Simulation summary

A film with its surfaces parallel to the (110) planes of gold (~9 Å thick, outermost Au replaced by Cu) was studied in PBE, where its density of states within about 0.2 eV of the Fermi level equals 0.323 states/eV per atom.
Within PBEsol, a neutral Ti-on-Al antisite (site 2 of 4) in Ti3Al5 in Pmmm (32-atom cell) is found to have a mean outward shift of the defect site's first shell of neighbours of -0.010 Å and a largest shift of a host atom of 0.042 Å.
S<sub>N</sub> (site 3 of 5) in MoN<sub>5</sub>W<sub>4</sub> in Amm2, orthorhombic (x_S = 10%) was studied in PBEsol, where its density of states within about 0.4 eV of the Fermi level equals 0.470 states/eV per atom.
The (100) facet of ScSi<sub>4</sub>Sr in I-4m2, tetragonal (8.4 Å thick film) was studied in LDA, where its work function equals 3.56 eV.
Neutral Nb<sub>Ta</sub> (site 1 of 2) in NbO<sub>6</sub>TaTi in C2/m, monoclinic (36 atoms per supercell, pure elements as reference) was studied in PET-MAD-S 1.6 (machine-learned potential), where its formation energy equals 0.52 eV.
Within LDA, the (11-20) surface of CoNiSi4 in R-3m (7.5 Å film) is found to have a surface energy of 1.85 J/m².
I substituting for Te in KLiTe in P4/nmm (under -1% of biaxial strain in the (001) plane, 1 in 8) was studied in PBEsol, where its calculated widest gap near the Fermi level equals 2.023 eV and its calculated gap between filled and empty levels equals 0.000 eV.
Within HSE06@PBE, the (100) facet of AlAs<sub>2</sub>Ga<sub>2</sub>P in I-4m2, tetragonal (5.9 Å thick film) is found to have a calculated smallest direct gap of 1.327 eV.
Neutral V<sub>As</sub> in CuAu-type As<sub>2</sub>GaIn (supercell size: 32 atoms) was studied in revPBE, where its calculated widest gap near the Fermi level equals 0.592 eV and its calculated gap between filled and empty levels equals 0.000 eV. In experiments on undoped Ga0.5In0.5As (alloy, F-43m), the band gap is 0.75 eV.
TaWSi2C4 in P3m1 was studied in revPBE, where its density of states within about 0.4 eV of the Fermi level equals 0.370 states/eV per atom.
Neutral Vac<sub>V</sub> in PVZr in Pnma, orthorhombic (24 atoms per supercell, pure elements as reference) was studied in r2SCAN, where its formation energy equals 1.97 eV.
Within PBEsol, Co<sub>2</sub>Ni<sub>9</sub>Pt in P4/mmm, tetragonal is found to have a density of states within about 0.4 eV of the Fermi level of 1.407 states/eV per atom, a spin polarisation near the Fermi level of -68.50 % and a largest spin moment on one atom of 1.867 μB.
The (11-20) facet of scandium aluminate in R3c, rhombohedral (10.1 Å thick film) was studied in PW91 (remark: doubtful: it includes the strain energy of another functional's geometry), where its surface energy equals 1.39 J/m².
The (110) facet of C<sub>2</sub>NbTa in P4/mmm, tetragonal (6.6 Å thick film) was studied in LDA (remark: doubtful), where its density of states within about 0.2 eV of the Fermi level equals 0.427 states/eV per atom.
Within PBEsol, Ga2LaYO6 in R32 is found to have a calculated band gap of 3.86 eV.
Within r2SCAN, Al<sub>2</sub>As<sub>3</sub>Ga<sub>2</sub>Sb in Cmm2, orthorhombic (remark: doubtful: it includes the strain energy of another functional's geometry) is found to have an energy of mixing from Al4SbAs3 and Ga4SbAs3 in the P-43m structure of 2.831 meV/atom.
Within r2SCAN, neutral O<sub>i</sub> in fcc lanthanum in Fm-3m, cubic (supercell size: 36 atoms) is found to have a density of states within about 0.4 eV of the Fermi level of 1.519 states/eV per atom.
Within rVV10, the (001) facet of rutile magnesium fluoride in P4<sub>2</sub>/mnm, tetragonal (10.7 Å thick film) (remark: doubtful: it includes the strain energy of another functional's geometry) is found to have a surface energy of 1.19 J/m².
The (100) facet of HfW in Cmmm, orthorhombic (8.3 Å thick film) was studied in LDA, where its work function equals 3.86 eV.
AuHf<sub>2</sub> in I4/mmm, tetragonal was studied in PBE, where its density of states within about 0.4 eV of the Fermi level equals 0.492 states/eV per atom.
Within PBEsol, CoNiSi<sub>2</sub>Ti in I-4m2, tetragonal is found to have a density of states within about 0.2 eV of the Fermi level of 0.754 states/eV per atom.
Within PBE, N substituting for C (5-fold site) in rhombohedral Al4C3 in R-3m (1 in 12) is found to have a calculated widest gap near the Fermi level of 1.391 eV and a calculated gap between filled and empty levels of 0.000 eV. When undoped Al4C3 (R-3m) is measured, the band gap is 3.0 eV (approximate value).
Within LDA, CdHgS<sub>8</sub>Tm<sub>4</sub> in F-43m, cubic (remark: doubtful) is found to have a density of states within about 0.4 eV of the Fermi level of 2.089 states/eV per atom and a spin polarisation near the Fermi level of -90.62 %.
As<sub>P</sub> in phosphorus in Cmce, orthorhombic (1/24 substitution) was studied in SevenNet-0 (machine-learned potential) (remark: doubtful: it includes the strain energy of another functional's geometry), where its substitution energy equals 0.07 eV.
Within HSE06@PBE, the (11-20) facet of MgTe<sub>2</sub>Zn in R3m, rhombohedral (6.6 Å thick film) is found to have a calculated smallest direct gap of 2.767 eV.
Within rSCAN, the (100) facet of Be<sub>2</sub>CaGe<sub>2</sub> in P4/nmm, tetragonal (5.9 Å thick film) is found to have a work function of 4.30 eV.
N<sub>O</sub> (site 1 of 3) in GeO<sub>8</sub>Si<sub>3</sub> in C2/m, monoclinic (1/24 substitution) was studied in PBE0, where its calculated gap between filled and empty levels equals 3.657 eV, its net spin moment of the cell equals 1 μB and its largest spin moment on one atom equals 0.603 μB.
Within PBE, the (110) facet of Ni<sub>2</sub>TiW in P4/mmm, tetragonal (5.6 Å thick film) (remark: doubtful: it includes the strain energy of another functional's geometry) is found to have a surface energy of 2.58 J/m².
The (001) facet of c-sodium thioantimonate (10.7 Å thick film) was studied in LDA, where its ionization energy equals 6.23 eV.
A neutral Sb vacancy (site 2 of 2) in Bi2Sb2Se3Te3 in Cm (30-atom cell, from the pure elements) was studied in PET-OMAD-S (machine-learned potential) (remark: doubtful: it includes the strain energy of another functional's geometry), where its formation energy equals 2.08 eV.
The (010) surface of MgAgN in Pnma (7.1 Å film) was studied in PBEsol, where its work function equals 4.32 eV.
Within r2SCAN+rVV10, the (010) facet of CNNb<sub>2</sub> in Pmmn, orthorhombic (4.4 Å thick film) (remark: doubtful) is found to have a density of states within about 0.2 eV of the Fermi level of 0.652 states/eV per atom.